First-principles data

PW6B95-D3(BJ)//ωB97X-D3(BJ) predicts that the ligand-exchange pathway from ScBr3 + SiH2Cl2 to ScBr2Cl + SiH2BrCl in the gas phase (remark: not checked against measurements) has a ΔrH(298 K) of 6.1 kJ mol⁻¹.
ωB97M-V/SMD//B3LYP-D4 gives the cleavage of the Ge–Si bond by aqueous F⁻ in the GeH(SiH3)F-SiH3 cluster model of SiGe (3 extra explicit H2O, [etchant] = 1 M, associative pathway) (remark: this method missed its lab check; ωB97M-V's barriers for Ge and SiGe are far above those from measured etch rates) an in vacuo electronic energy contribution to the free energy of activation at 25 °C of 10.8 kJ mol⁻¹, a continuum solvation contribution to ΔG‡ at 25 °C of 76.5 kJ mol⁻¹, a contribution of the zero-point energy change to the free energy of activation at 25 °C of -3.3 kJ mol⁻¹, a thermal enthalpy correction to ΔG‡ (excluding ZPE) at 25 °C of -2.6 kJ mol⁻¹ and an entropy term (-TΔS) of the free energy barrier at 25 °C of 61.8 kJ mol⁻¹.
B3LYP-D4/C-PCM gives the wet-etch reaction in which aqueous OH⁻ breaks the Si-Si bond of silicon modeled as a SiF3-Si(SiH3)3 cluster (3 extra explicit H2O, [etchant] = 1 M, associative pathway) (remark: this method missed its lab check) a Gibbs free energy at 25 °C of the upper point relative to the lower point (points taken from the ωB97M-V barrier) of 45.2 kJ mol⁻¹.
ωB97M-V with measured sublimation enthalpies and rev-vdW-DF2's formation energy of the solid gives the reaction WCl6(g) + 5 SiH3CH3(g) → WSi2(s) + 3 SiCl2(g) + 15/2 H2(g) + 5 CH3(g) (remark: this method missed its lab check) a ΔrH(298 K) of 8.50 eV.
r2SCAN gives an ordered alloy formed by replacing 1 out of every 16 C atoms with Sn in C (Fd-3m) (C15Sn (F-43m), uncharged cell, stretched in the [111] direction with all other strains free to relax) a transverse strain along [1-10] at 6.2% tensile strain of -1.6 % and a transverse strain along [1-10] at 7.5% tensile strain of -1.9 %.
r2SCAN+rVV10 gives the reaction SiH4(g) + H* → SiH3* + H2(g) (exchange with a surface group; the molecule's Si atom gives one of its own H atoms to the leaving group, and takes the surface's) at a surface Ge atom on H-covered Ge(110) (lateral cell area of 1.36 nm²) (remark: not checked against measurements; a lower path may exist) a transition-state energy relative to the adsorbed state of 2.33 eV, a TS energy vs. separated reactants of 2.21 eV, a ΔE‡_rev (adsorbed products) of 2.47 eV and an overall energy barrier including desorption (largest rise from any state to a later one) of 2.33 eV.
RPBE predicts that iridium cluster containing 6 atoms, supported on silver(111) (lowest-lying isomer found, unreacted with the support) (remark: the same calculation in r2SCAN+rVV10 missed its lab check) has an energy released per atom when isolated adatoms aggregate into the cluster (positive if exothermic) of 2.07 eV, an energy per atom relative to the bulk metal of 1.87 eV, an average energy per atom needed to remove all atoms of the cluster from the surface to vacuum as free atoms of 4.66 eV, a dissociation energy into adsorbed 4-atom and 2-atom clusters of 3.29 eV and a dissociation energy into adsorbed 3-atom and 3-atom clusters of 4.00 eV.
HSE06 on r2SCAN geometries gives Be on Zn's site at the intrinsic stacking fault on (111) in ZnSe (F-43m) (charge 0) (remark: not checked against measurements) a ΔE_seg (site adjacent to the fault plane, nearest position, negative = segregation favored) of 0.016 eV and a segregation energy at the lowest-energy site near the fault (negative = bound) of -0.002 eV.